Calculated properties

Compound; Space group; System; Functional; Remark; Result
amorphous indium gallium oxide with an atomic In:Ga ratio of 1:1; -; Ga atom (bonded to 5 O at 1.87 to 2.00 Å), defect-free, melt-quenched sample 2; r²SCAN with semicore states; "such values missed their lab check; a learned potential made the glass"; gallium-71 quadrupolar coupling C_Q 32.8 MHz
3C-silicon carbide; F-43m, No. 216; gallium at the carbon position (Ga_C), +2 charge state with 3 unpaired e⁻; r2SCAN meta-GGA; -; off-center displacement of Ga 0.00 Å
surface reaction OH(ads) → H(ads) + O(ads) on Al/Sc-terminated Al3Sc(111); -; -; RPBE//rev-vdW-DF2; -; forward barrier Ea,fwd, referenced to the adsorbed reactant 0.92 eV
SiH2Cl2 over fluorinated β-Ga2O3(010) bearing F at 2.9 nm⁻² in terminal and 8.7 nm⁻² in bridging sites; -; molecularly adsorbed at 0.73 per nm²; r²SCAN+rVV10; "the surface is metastable, as it has a lower form; at best metastable, as a reacted form is lower in r2SCAN+rVV10"; "E_def,surf 0.68 eV; E(adsorbate in adsorbed geometry) − E(relaxed free adsorbate) 1.10 eV; interaction energy of the strained adsorbate and surface in the distortion/interaction analysis -2.68 eV; nonlocal dispersion component of E_ads -0.37 eV; zero-point vibrational energy difference upon adsorption 0.05 eV; highest adsorbate harmonic frequency 2274 cm-1"